First-principles data

Q: What does revPBE give for Ta3Zr2CrN6 (P3m1)?
A: The net magnetic moment μ is 0.20 μ_B/atom.